* cyclo[CCH2CH2CHCCH2CHCH] adsorbed on Rh(100): rev-vdW-DF2 shortest bond from adsorbate C to surface Rh 2.03 Å, longest C-C bond length within the adsorbate 1.55 Å